Simulation summary

1. Lu2NCl2 in #164: r²SCAN+rVV10 E_f -2.29 eV atom⁻¹